{"formula": "monoclinic NaMn2Mo2O10H3", "sg": "C2/m", "xc": "r²SCAN+rVV10", "density [g/cm^3]": 3.92, "ΔE vs. competing phases [meV per atom]": 8, "cohesion energy [eV per atom]": 5.00}
{"formula": "PtPb2", "sg": "Pa-3", "xc": "r2SCAN", "magnetic moment per atom [μ_B/atom]": 0.0}